Cr2GaC (chromium gallium carbide) in C2/m | PBEsol (remark: doubtful: it relaxed to a cell whose proportions differ from the given one's by over 8%) | volume: 11.0 Å³ per atom
Br4Cl4CsFr3 in Amm2 | r2SCAN | lowest optical phonon at the zone centre (negative if imaginary): 18.33 cm⁻¹
B19 MoRh, under uniaxial strain of -1.2% in the [010] direction | r2SCAN (remark: without LO-TO splitting) | highest zone-center phonon: 218 cm⁻¹
CuPt2Zn in Cmmm | rSCAN | density of states within about 0.2 eV of the Fermi level: 0.359 states/eV per atom | mean Fermi velocity: 7.146 10⁵ m/s
CaGeSe4Zn in I-4 | r2SCAN | electron effective mass: 2.51 electron masses
AlGa3In2P6 in P1 | PBEsol | static dielectric constant: 12.9
Al3NPAs in Imm2, at 2.5 GPa | PBEsol | volume: 16.6 Å³ per atom
NiS4W in P2/c | r2SCAN | formation energy: -0.42 eV per atom
BaLa2Mg3 in P4/mmm | HSE06 | volume: 34.8 Å³ per atom
PbS4Sn2Zn in Cm, (100)-plane biaxial strain: -3% | r²SCAN+SOC | volume: 25.2 Å³ per atom
Pd9MgZn2 in P-3m1 | r²SCAN-L | formation energy: -0.35 eV per atom
Rh2CdIn in P4/mmm | HSE06 (remark: without LO-TO splitting) | highest zone-center phonon: 194 cm⁻¹
HfIr in Pmma | PET-OMAD-S (machine-learned potential) | volume: 17.0 Å³ per atom
Al3As2P in I-4m2, (110)-plane biaxial strain: +1.6% | r2SCAN | lattice constant a: 3.968 Å | lattice constant c: 17.07 Å | density: 3.235 g/cm³ | mean distance to the nearest neighbour: 2.433 Å | shortest distance from Al to its first shell of neighbours: 2.405 Å | longest distance from Al to its first shell of neighbours: 2.460 Å
rutile tin dioxide in P4_2/mnm, (110)-plane biaxial strain: +3.6% | PET-OMat-S (machine-learned potential) | energy relative to the unstrained cell: 42.03 meV/atom | mean in-plane stress, positive in tension: 13.68 GPa
Al6Ga3Hf2Zr in Fmmm, 4 GPa | HISS+SOC | calculated band gap: 0.00 eV
ScGe (scandium monogermanide) in Cmcm | r2SCAN | lowest optical phonon at the zone centre (negative if imaginary): 115.5 cm⁻¹
BrCoF in P2_1/m, constrained to the CoFCl lattice | r²SCAN+rVV10 | magnetic moment: 1.00 μB per atom
Fe2Ta2Te5Se in Pm | HSE06+D3(BJ) | calculated band gap: 0.00 eV
AgCu3Nb6 in Amm2, (010)-plane biaxial strain: -2.25% | PBEsol | density of states within about 0.2 eV of the Fermi level: 0.584 states/eV per atom | energy relative to the unstrained cell: 16.08 meV/atom | mean in-plane stress, positive in tension: -7.705 GPa
BaCdOS in P63mc | DD-RSH-CAM | calculated smallest direct gap: 3.676 eV
ScSi (scandium monosilicide) in Pnma | HSE06 (remark: doubtful: it includes the strain energy of another functional's geometry) | formation energy: -0.89 eV per atom
ordered GeS0.75Te0.25 in C2/m | PBEsol | volume: 20.6 Å³ per atom
LaPPt5 in P4/mmm | PET-OMat-S (machine-learned potential) | shear modulus (Hill average): 35.55 GPa | Young's modulus (Hill average): 99.39 GPa | elastic constant C11: 217.2 GPa | elastic constant C12: 157.0 GPa | elastic constant C13: 120.5 GPa | elastic constant C33: 229.8 GPa
Al2Cr3Fe2Re in Fmmm | AM05 (remark: doubtful: it includes the strain energy of another functional's geometry) | energy of mixing from Cr2FeAl and Re2FeAl in the Pmmm structure: -46.77 meV/atom
IrRhTaZn in I-4m2 | HSE06 | formation energy: -0.77 eV per atom
CaMg2Se3 in Immm | r²SCAN+D4 | formation energy: -1.74 eV per atom
CaGe2Si2 in P6_3/mmc | PET-OMAD-S (machine-learned potential) | bulk modulus: 62 GPa
As6Ga5In in P31m | PBEsol | longitudinal speed of sound in a polycrystal: 4.689 km/s | transverse speed of sound in a polycrystal: 2.686 km/s | elastic Debye temperature: 310.3 K
high-pressure orthorhombic iron tetraphosphide | LDA (remark: without LO-TO splitting) | highest zone-center phonon: 536 cm⁻¹
ordered Ga0.75Al0.25Sb0.5As0.5 in Amm2 | mBEEF | formation energy: -0.31 eV per atom
Cd4MnSe2Te3 in Imm2 | r2SCAN (remark: not the ground state) | volume: 31.9 Å³ per atom